A silicon–zinc defect pair (SiGa–ZnGa) in alpha-GaN was studied in HSE06, where its net spin moment (charge 0) equals 0 μB.

A tellurium-for-antimony substitution (TeSb) in stibioclaudetite (SbAsO3) (in the growth that favours it most) was studied in r²SCAN+rVV10 with HSE06 band edges, where its formation energy with Fermi level in mid gap equals 1.28 eV.

Within r²SCAN+rVV10 with HSE06 band edges, a selenium interstitial (Se_{i}) in SiSe2 (I-42d, #122) (in the growth that favours it most) (remark: further charges may be stable) is found to have a formation energy with Fermi level in mid gap of 1.25 eV.

Within r²SCAN with HSE06 band edges, a hydrogen interstitial defect (H_{i}) in matlockite-type NdOCl (remark: 4f levels left out) is found to have a transition level above valence band (+1/-1) of 4.06 eV and a transition level below conduction band (+1/-1) of 2.00 eV.

A sulfur-on-tin antisite defect (SSn) in berndtite (SnS2) (P-3m1, #164) was studied in HSE06 (remark: further charges may be stable), where its transition level above valence band (+1/0) equals 0.33 eV and its transition level below conduction band (+1/0) equals 2.07 eV.

CrNbF6(110) (I4/mmm, #139) (top layer half a layer of F, then CrNbF4, from the bulk band edges) was studied in HSE06, where its electron affinity equals 3.18 eV.

Within HSE06, an arsenic-on-aluminum antisite defect (AsAl) in ordered AlSb0.75As0.25 (P-43m, #215) is found to have a zero phonon line (electron capture at charge +1) of 0.75 eV, a relaxation energy (electron capture at charge +1) of 0.13 eV, a mean phonon energy (electron capture at charge +1) of 26 meV, a lower bound on the Huang Rhys factor (electron capture at charge +1) of 5.1, a classical barrier to nonradiative capture (electron capture at charge +1) of 0.75 eV and an emission peak if radiative (electron capture at charge +1) of 0.62 eV.

Within r²SCAN, Y3Ni2In3(11-20) (P-62m, #189) (top layer Y, then 2 Ni) is found to have a work function of 3.64 eV.